Calculated properties

compound  system  functional  remark  result
electron-induced ion-pair dissociation of gaseous FeBr(CO)2 into CO⁺ and FeBr(CO)⁻  -  B2GP-PLYP-D3(BJ)//ωB97X-D3(BJ)  not checked against measurements; a ground state's spin is unsure; spin-contaminated  0 K thermochemical limit for the reaction 13.49 eV
one B atom filling a single Co vacancy 4.3 Å beneath the Co/Si-terminated (100) facet of CoSi  B relaxes off the site  BEEF-vdW on rescaled rev-vdW-DF2 geometries  the same calculation in rev-vdW-DF2 missed its lab check on pure metals; the clean slab may be magnetic  substitution energy of B for Co (B referenced to gas-phase BH3 minus 3/2 H2, Co to ferromagnetic bulk Co) 2.52 eV